Simulation summary

Calculations on the 1/2⟨110⟩ dislocation with an angle of 60° between its Burgers vector and line direction in cubic Au (Fm-3m) (Burgers vector 1/2⟨110⟩, line along ⟨110⟩, glide plane (111), dipole array with cores 22 Å apart) with r2SCAN on PBEsol geometries (remark: not checked against measurements) yield a total dislocation energy per unit length, core plus elastic of 0.288 eV/Å.